DFT results

We ran r²SCAN on hexagonal GaPtLu (space group P-62m) and found that its compression modulus is 128 GPa. We ran r²SCAN on orthorhombic CoNbB (space group Pnma) and found that its compression modulus is 273 GPa. When monoclinic In2TeS (space group Pm) is calculated with r2SCAN+rVV10, the compression modulus is 25 GPa. When monoclinic WTl2O2F4 (space group C2) is calculated with r2SCAN+rVV10, the compression modulus is 38 GPa. We ran r²SCAN on tetragonal NiCo4 (space group P4/mmm) and found that its compression modulus is 208 GPa. When ScCo4Si2 (space group P42/mnm) (no spin) is calculated with r²SCAN, the compression modulus is 204 GPa. When Ti3Ru3Ge2Si (space group P-62m) is calculated with r²SCAN, the compression modulus is 204 GPa. When Sr2CuTeO6 (space group I4/m) is calculated with r²SCAN, the compression modulus is 133 GPa. When hexagonal Cu3Pt2Ca (space group P6/mmm) is calculated with r²SCAN, the compression modulus is 135 GPa. We ran r²SCAN on rhombohedral BC6 (space group R-3m) and found that its compression modulus is 398 GPa. We ran r2SCAN+rVV10 on trigonal BiAgSe2 (space group P3m1) and found that its compression modulus is 58 GPa. When cubic ZnSc6SiO2 (space group Fm-3m) is calculated with r²SCAN, the compression modulus is 115 GPa.